## La3 Y2 (R-3m, No. 166), (10-11) slab, 9.3 Å film
r²SCAN results
DOS near E_F (about ±0.2 eV): 1.625 states/eV per atom

## Ta2 Ti1 (I4/mmm, No. 139), (110) slab, 11.6 Å film
vdW-DF-C09 results
DOS near E_F (about ±0.2 eV): 1.610 states/eV per atom

## MgLa2P2 (P4/mbm), (101) surface, 10.6 Å film
optB86b-vdW results
DOS near E_F (about ±0.2 eV): 0.399 states/eV per atom

## Sr1 Zn2 (P6₃/mmc, No. 194), (10-10) slab, 5.0 Å film
SOGGA results
remark: doubtful
DOS near E_F (about ±0.2 eV): 0.527 states/eV per atom

## Au3 Ba1 Si1 (R3m, No. 160), (11-20) slab, 13.5 Å film
HSE results
remark: doubtful: the cells may differ in a second way, such as a distortion that only some of them made, so their differences needn't come from the stated change
DOS near E_F (about ±0.2 eV): 0.364 states/eV per atom

## Mg1 Rh1 Zr1 (P4/nmm, No. 129)
LDA results
DOS near E_F (about ±0.2 eV): 0.555 states/eV per atom

## Cl4 Cs2 I2 Nb1 (I4/mmm, No. 139)
r²SCAN-L results
DOS near E_F (about ±0.2 eV): 1.188 states/eV per atom

## P4 S1 Y5, thin film exposing the (100) face, about 9 Å thick ({310} on the underlying cubic axes), with La for the outermost Y
HSE03 results
DOS near E_F (about ±0.2 eV): 0.201 states/eV per atom

## As1 La1 N1 Zn1 (P6₃mc, No. 186), (11-20) slab, 8.0 Å film
r²SCAN results
DOS near E_F (about ±0.2 eV): 0.706 states/eV per atom

## Ba2 Mg1 Sr1 (P4mm, No. 99), (110) slab, 15.0 Å film
GGA-PBEsol results
DOS near E_F (about ±0.2 eV): 1.449 states/eV per atom

## Ge1 Ru1 Sm1 (P4/nmm, No. 129)
GGA-PBEsol results
DOS near E_F (about ±0.2 eV): 3.751 states/eV per atom
spin polarisation near the Fermi level: 91.91 %
max. atomic spin moment m_s: 5.630 μ_B

## Ir5 V1 (Cmmm, No. 65), (100) slab, 7.6 Å film
GGA-PBEsol results
DOS near E_F (about ±0.2 eV): 1.129 states/eV per atom

## Ge1 In1 La3 (Fmmm, No. 69)
r²SCAN results
DOS near E_F (about ±0.2 eV): 0.727 states/eV per atom

## Ba2 Ni1 Pt1 (R3m, No. 160), (11-20) slab, 8.6 Å film
optPBE-vdW results
DOS near E_F (about ±0.2 eV): 0.963 states/eV per atom
spin polarisation near the Fermi level: -3.21 %
max. atomic spin moment m_s: 0.063 μ_B

## Au1 Cu2 Zn1 (I4/mmm, No. 139), (100) slab, 3.8 Å film
LDA results
remark: doubtful: the k-mesh, or the interpolation on it, may be too coarse
DOS near E_F (about ±0.2 eV): 0.381 states/eV per atom

## Ba1 Pt4 Si4 (I4/m, No. 87), (100) slab, 8.4 Å film
r²SCAN results
DOS near E_F (about ±0.2 eV): 0.319 states/eV per atom

## indium (In) (P6₃/m, No. 176), (0001) slab, 9.8 Å film
HSE results
DOS near E_F (about ±0.2 eV): 0.504 states/eV per atom

## Pt1 Sb1 Se1 (Pmn2₁, No. 31), (010) slab, 15.5 Å film
GGA-PBEsol results
DOS near E_F (about ±0.2 eV): 0.476 states/eV per atom

## Au3 Cu1 In2 Sn3 (P3m1, No. 156)
HSE results
DOS near E_F (about ±0.2 eV): 0.281 states/eV per atom

## AuSn3Sb (P21/c), (010) surface, 4.5 Å film
HSE results
remark: doubtful
DOS near E_F (about ±0.2 eV): 0.248 states/eV per atom

## IrCo2Ni, (11-20) film, about 8 Å thick, with Rh for the outermost Co
GGA-PBEsol results
DOS near E_F (about ±0.2 eV): 1.518 states/eV per atom
spin polarisation near the Fermi level: -37.54 %
max. atomic spin moment m_s: 1.756 μ_B

## Al4 Ni5 Sc1 (P4/mmm, No. 123), (110) slab, 6.1 Å film
LDA (VWN) results
DOS near E_F (about ±0.2 eV): 0.603 states/eV per atom

## Au1 Bi2 In8, thin film exposing the (100) face, about 8 Å thick (on the ordered crystal's own axes)
v2-sregTM results
remark: doubtful
DOS near E_F (about ±0.2 eV): 0.612 states/eV per atom

## C2 U1 W1 (Pnma, No. 62), (001) slab, 11.0 Å film
LDA+SOC results
DOS near E_F (about ±0.2 eV): 1.349 states/eV per atom